DFT results

## non-crystalline Zn<sub>26.2</sub>Ga<sub>19</sub>O<sub>54.8</sub>
DFT (r2SCAN) results
remark: a learned potential made the glass
ε<sub>s</sub>: 12.5

## non-crystalline Si:H (63 at.% Si and 37 at.% H, 2.067 g/cc)
DFT (r2SCAN) results
remark: a learned potential made the glass
ε<sub>s</sub>: 11.2

## amorphous Sb50Ge15Se35
r²SCAN with HSE06's shift results
remark: a learned potential made the glass
refractive index (1550 nm): 4.756

## non-crystalline Mg<sub>21.3</sub>Al<sub>13.2</sub>Si<sub>8.1</sub>O<sub>57.4</sub>
hybrid DFT (HSE06) results
remark: a learned potential made the glass
calculated band gap (tail states included): 5.00 eV

## non-crystalline BN:H (46 at.% B, 46 at.% N and 8 at.% H, 2.595 g/cc)
r²SCAN+rVV10 results
remark: a learned potential made the glass
Young's modulus of elasticity: 295 GPa
mean number of nearest neighbours: 3.32
average bond length d<sub>avg</sub>: 1.492 Å
formation energy: -0.871 eV/atom
p: 2.5 GPa

## a-ZrAl (atomic ratio Zr:Al = 73:27)
DFT (r2SCAN) results
remark: a learned potential made the glass
mass density: 5.734 g/cm^3
mean number of nearest neighbours: 12.1
average bond length d<sub>avg</sub>: 3.117 Å
formation energy: -0.164 eV/atom

## non-crystalline GeAsSbS (atomic ratio Ge:As:Sb:S = 34:19:7:40)
r²SCAN+D3 results
remark: a learned potential made the glass
formation energy: -0.109 eV/atom

## amorphous Si51K28Na16Li5 oxide
r²SCAN with HSE06's shift results
remark: a learned potential made the glass
calculated Tauc gap: 5.42 eV
refractive index (633 nm): 1.497

## non-crystalline La–O–N (42.3 at.% La, 46.2 at.% O and 11.5 at.% N)
r²SCAN+rVV10 results
remark: a learned potential made the glass
mass density: 6.100 g/cm^3
Young's modulus of elasticity: 69.6 GPa
mean coordination of the cations: 5.76
average bond length d<sub>avg</sub>: 2.452 Å
formation energy: -3.12 eV/atom

## non-crystalline Zn<sub>30.9</sub>Ga<sub>9.2</sub>In<sub>6</sub>O<sub>53.8</sub>
DFT (r2SCAN) results
remark: a learned potential made the glass
ε<sub>s</sub>: 12.7

## non-crystalline GeAsS (atomic ratio Ge:As:S = 19:14:67)
a learned potential results
mass density: 2.549 g/cm^3
atomic density: 33.53 atoms/nm³
mean number of nearest neighbours per atom: 2.526

## non-crystalline Si–O–N (39.6 at.% Si, 23 at.% O and 37.5 at.% N)
r²SCAN with HSE06's shift results
remark: a learned potential made the glass
calculated Tauc gap: 5.15 eV
refractive index (633 nm): 1.862

## non-crystalline Zn<sub>18.7</sub>Ge<sub>9.3</sub>W<sub>7.5</sub>Al<sub>1.9</sub>O<sub>62.6</sub>
DFT (r2SCAN) results
remark: a learned potential made the glass
ε<sub>s</sub>: 10.1

## non-crystalline W<sub>3</sub>B<sub>2</sub>
DFT (r2SCAN) results
remark: a learned potential made the glass
mass density: 15.72 g/cm^3
mean number of nearest neighbours: 11.4
average bond length d<sub>avg</sub>: 2.585 Å
formation energy: 0.0279 eV/atom

## non-crystalline W<sub>5</sub>TiB<sub>4</sub>
DFT (r2SCAN) results
remark: a learned potential made the glass
mass density: 13.79 g/cm^3
average bond length d<sub>avg</sub>: 2.581 Å
formation energy: -0.0709 eV/atom

## non-crystalline Al–Y–Si–B–O–N (16.1 at.% Al, 10.9 at.% Y, 10.5 at.% Si, 6.1 at.% B, 28.2 at.% O and 28.2 at.% N)
DFT (r2SCAN) results
remark: a learned potential made the glass
ε<sub>s</sub>: 11.8